HSE06 hybrid DFT gives the (111) surface plane of orthorhombic Hg<sub>2</sub>GeO<sub>4</sub> [Fddd, #70] (outermost layer Hg, subsurface O, from the bulk band edges) an ionisation energy of 7.67 eV.
HSE06 hybrid DFT gives Hf<sub>In</sub>–Sn<sub>Ga</sub> in monoclinic InGaZnO<sub>4</sub> [P2/m, #10] (an ordered alloy) (remark: Hf_In–Sn_Ga(+2) can rearrange into a lower defect) a binding energy (> 0 is attractive) for (Hf<sub>In</sub>–Sn<sub>Ga</sub>)<sup>2+</sup> from Hf<sub>In</sub><sup>+</sup> + Sn<sub>Ga</sub><sup>+</sup> of -0.10 eV.